First-principles data

formula & symmetry & case & method & r_min(Mo–P), charge state q = +1 [angstrom] & molybdenum displacement from the lattice site in the +1 charge state [angstrom] & r_min(Mo–P), charge state q = 0 [angstrom] & molybdenum displacement from the lattice site in the 0 charge state [angstrom] & r_min(Mo–P), charge state q = -1 [angstrom] & molybdenum displacement from the lattice site in the -1 charge state [angstrom] \\
\hline
zinc-blende AlP & F-43m & Mo on Al's site & HSE & 2.37 & 0.07 & 2.41 & 0.06 & 2.42 & 0.01 \\
3C-gallium phosphide & - & Mo_Ga defect & DD-RSH-CAM & 2.36 & 0.09 & 2.34 & 0.06 & 2.31 & 0.00 \\